Simulation summary

| formula | symmetry | functional | remark | ω_max(Γ) [cm^-1] |
|---|---|---|---|---|
| GdOH | R-3m | GAM | without LO-TO splitting | 989 |